{"compound": "cyclo[C(C(CH2)(CH3))CH(O)CHC(CH2)CHCH]_ad + O_ad → cyclo[C(C(CH2)2)CH(O)CHC(CH2)CHCH]_ad + OH_ad on the (0001) surface of Ru", "method": "r²SCAN+rVV10//rev-vdW-DF2", "remark": "the same calculation in rev-vdW-DF2 missed its lab check", "activation energy Ea (reference: reactants adsorbed separately) [eV]": 1.28}
{"compound": "reaction of adsorbed MoCl5 with adsorbed AlH3 to form adsorbed AlH3Cl and MoCl4 on Mo(110)", "method": "optB88-vdW//rev-vdW-DF2", "remark": "the same calculation in rev-vdW-DF2 missed its lab check; only an estimate, as no saddle converged", "activation energy Ea (reference: reactants adsorbed separately) [eV]": 0.47}
{"compound": "the reaction Rh(hfac)* + O* → Rh(CF3C(O)CC(CF3)O)* + OH* on Rh(111)", "system": "hfac: hexafluoroacetylacetonate", "method": "RPBE//rev-vdW-DF2", "activation energy Ea (reference: reactants adsorbed separately) [eV]": 1.95}
{"compound": "the reaction Ir(CH2CHCH2)* + H* → Ir* + CH3CHCH2* on Ir(111)", "method": "r²SCAN+rVV10//rev-vdW-DF2", "remark": "the same calculation in rev-vdW-DF2 missed its lab check; the saddle is only one stage's, and another may be higher; DFT didn't follow the whole path", "activation energy Ea (reference: reactants adsorbed separately) [eV]": 1.73}